Simulation summary

formula  system  method  remark  result
homogeneous gas-phase ligand exchange Hf(N(CH3)2)4 + SiH2I2 → Hf(N(CH3)2)3I + SiH2IN(CH3)2  -  PW6B95-D3(BJ)//ωB97X-D3(BJ)  not checked against measurements  singlet TS enthalpy relative to isolated reactants (T = 298 K) -31.0 kJ mol⁻¹
the gas-phase reaction HfCpCl3 + Si(OCH3)(OSiH3)3 → Hf(CH3O)Cl3 + Si(OSiH3)3(cyclo[CHCHCHCHCH])  second reactant: a molecular model of a methoxy group; surface modeled: silica  r2SCAN-D4//ωB97X-D3(BJ)  not checked against measurements; another of the model's groups binds in the highest saddle, which may lie too low  singlet TS enthalpy relative to isolated reactants (T = 298 K) 113.8 kJ mol⁻¹
Ir(EtCp)(CO)2 + CH3 → Ir(cyclo[C(CH2CH2)CHCHCHCH])(CO)2 + CH4 (gas-phase abstraction)  -  r2SCAN-D4//ωB97X-D3(BJ)  the same calculation in ωB97M-V missed its lab check on activation energies  activation enthalpy at 298 K relative to the separated reactants on the doublet surface 39.3 kJ mol⁻¹
the gas-phase insertion SiH2I2 + SiHCl → SiH2ClSiHI2  -  ωB97M-V//ωB97X-D3(BJ)  this method missed its lab check on activation energies  singlet TS enthalpy relative to isolated reactants (T = 298 K) 0.8 kJ mol⁻¹
gas-phase protolysis MoH2(EtCp)2 + HI → MoH2(EtCp)I + EtCpH  EtCpH: 1-ethylcyclopentadiene  r2SCAN-D4//ωB97X-D3(BJ)  the same calculation in ωB97M-V missed its lab check on activation energies  singlet TS enthalpy relative to isolated reactants (T = 298 K) 156.3 kJ mol⁻¹
protolytic cleavage of a ligand from NbI5 by CH3CH(CH3)OH yielding Nb(CH3CH(CH3)O)I4 and HI in the gas phase  -  r2SCAN-D4//ωB97X-D3(BJ)  the same calculation in ωB97M-V missed its lab check on activation energies  singlet TS enthalpy relative to isolated reactants (T = 298 K) -10.2 kJ mol⁻¹
the gas-phase protolysis Al(CH3)2Cl + CH3SH → Al(CH3S)(CH3)Cl + CH4  -  PW6B95-D3(BJ)//ωB97X-D3(BJ)  the same calculation in ωB97M-V missed its lab check on activation energies  singlet TS enthalpy relative to isolated reactants (T = 298 K) 12.9 kJ mol⁻¹
protolytic cleavage of a ligand from SnCl4 by CH3CH(CH3)OH yielding Sn(CH3CH(CH3)O)Cl3 and HCl in the gas phase  -  CCSD(T)//ωB97X-D3(BJ)  the same calculation in ωB97M-V missed its lab check on activation energies; the saddle lies below the separated products; its basis overbinds saddles with such heavy atoms, so the barrier is probably too low  singlet TS enthalpy relative to isolated reactants (T = 298 K) 35.6 kJ mol⁻¹
the gas-phase ligand exchange WBr5 + SiH(CH3)3 → WHBr4 + SiBr(CH3)3  -  PW6B95-D3(BJ)//ωB97X-D3(BJ)  not checked against measurements; strong spin-orbit coupling is left out  activation enthalpy at 298 K relative to the separated reactants on the doublet surface 11.9 kJ mol⁻¹
exchange reaction SiHCl3(g) + BBr3(g) → SiHBrCl2(g) + BBr2Cl(g)  -  ωB97M-V//ωB97X-D3(BJ)  not checked against measurements  singlet TS enthalpy relative to isolated reactants (T = 298 K) 117.2 kJ mol⁻¹
gas-phase silylation reaction V(N(CH3)2)4 + SiH4 → V(N(CH3)2)3(SiH3) + HN(CH3)2  -  PW6B95-D3(BJ)//ωB97X-D3(BJ)  not checked against measurements  activation enthalpy at 298 K relative to the separated reactants on the doublet surface 133.1 kJ mol⁻¹
gas-phase oxidative addition of GeH4 to Ir(acac)(CO)2 to give IrH(GeH3)(acac)(CO)2  acac: acetylacetonate  r2SCAN-D4//ωB97X-D3(BJ)  the same calculation in ωB97M-V missed its lab check on activation energies  singlet TS enthalpy relative to isolated reactants (T = 298 K) 63.7 kJ mol⁻¹
gas-phase protolysis Mo((CH3)3CN)2(N(CH3)2)2 + N2H4 → Mo((CH3)3CN)2(N(CH3)2)(NH2NH) + HN(CH3)2  -  r2SCAN-D4//ωB97X-D3(BJ)  the same calculation in ωB97M-V missed its lab check on activation energies  singlet TS enthalpy relative to isolated reactants (T = 298 K) 29.8 kJ mol⁻¹